Computed values

wurtzite AlN, selenium-for-nitrogen substitution, charge 0, spin 1/2, about Cs symmetry, nucleus: Al with 4 N at 1.88 to 1.92 Å, 3.27 Å from the atom with the most spin; DD-PBE0 on HSE06 geometries; ²⁷Al quadrupolar coupling constant -2.72 MHz; N↑ − N↓ in the atom's Voronoi cell 0.011 electrons
α-Al2O3, defect pair of a calcium-for-aluminum substitution and a carbon-for-oxygen substitution, charge 0, spin 1/2, about C1 symmetry, nucleus: Al with 5 O at 1.77 to 2.20 Å and 1 C at 1.94 Å, 1.94 Å from the atom with the most spin; PBEsol on HSE06 geometries (remark: this charge is never the stable one); ²⁷Al quadrupolar coupling constant -8.81 MHz; N↑ − N↓ in the atom's Voronoi cell 0.040 electrons